With transition-state theory on rev-vdW-DF2//r2SCAN+rVV10 (no better than guessing on published processes), we obtain for the initial uptake of tetraisopropoxohafnium after the inhibitor acetylacetone (enol) (100 Pa; a layer with a one-molecule gap in each cell wherever it stays) on bare W(110) vs. amorphous Si₃N₄, NH₂ and NH densities 4.3 and 4.3 nm⁻² (precursor gas at 10 Pa) (remark: this method missed its lab check on sticking probabilities; first steps on ideal surfaces, not a film's selectivity; one patch of a glass that a learned potential made; the limits are for a further step that takes 1 s or no time; the slab has a lower form; this approach missed its lab check on selectivity; uptake on W(110) is rough) a lower bound on log10(r_uptake on W(110) / r_uptake on Si₃N₄) at 150 °C of -9.9, a lower bound on log10(r_uptake on W(110) / r_uptake on Si₃N₄) at 250 °C of -10.9, a lower bound on log10(r_uptake on W(110) / r_uptake on Si₃N₄) at 350 °C of -11.2, an upper bound of log_10(r_W(110)/r_Si₃N₄), r = uptake rate, at 150 °C of -0.3, an upper bound of log_10(r_W(110)/r_Si₃N₄), r = uptake rate, at 250 °C of -0.5 and an upper bound of log_10(r_W(110)/r_Si₃N₄), r = uptake rate, at 350 °C of -0.3.